Calculated properties

- Al2PbZrO6 (space group R3): DFT-HSE06 onset of strong absorption (10 per μm) 4.768 eV, reflectance at 589 nm 13.47 %, refractive index at 589 nm 2.160, extinction coefficient at 589 nm 0.000, refractive index at 193 nm 2.587, extinction coefficient at 193 nm 0.889
- TiHf₂Te₆ (space group C2/m): r²SCAN+D3(BJ) density of states within about 0.2 eV of the Fermi level 0.269 states/eV per atom
- K₂SiAsP (space group Ima2): DFT-HSE06 volume 29 Å³ per atom
- PdFe₅Co₂ (space group Imm2): SevenNet-0 (machine-learned potential) bulk modulus 119 GPa
- FeRbF₆ (space group R-3m): DFT-r2SCAN bulk modulus 21 GPa
- GaHg₂RbTe₄ (space group I222): DFT (LDA) electron effective mass 0.17 electron masses
- W₃Mo₃Si₂ (space group R32), -1% (0001) biaxial strain: DFT-r2SCAN lattice constant a 6.859 Å, lattice constant c 8.560 Å, density 12.79 g/cm³, mean distance to the nearest neighbour 2.509 Å, shortest distance from W to its first shell of neighbours 2.441 Å, longest distance from W to its first shell of neighbours 3.024 Å
- Mg₄Sb₂N (space group I4/mmm): TM formation energy -0.5 eV per atom
- Al₄Au₃La₂Ge (space group P-4m2), uniaxial strain ε = -1% along [100]: r²SCAN+SOC volume 20 Å³ per atom
- La₂Te₂S (space group R-3m), +3% (0001) biaxial strain: r²SCAN+D3(BJ) electron effective mass 0.75 electron masses
- Ba2SnO2Te2 (space group P21/m): HSEsol calculated smallest direct gap 2.071 eV, median energy of the optical transitions 5.990 eV
- ZrMgN₂ (space group I4₁/amd): PET-MAD-S 1.6 (machine-learned potential) formation energy -1.7 eV per atom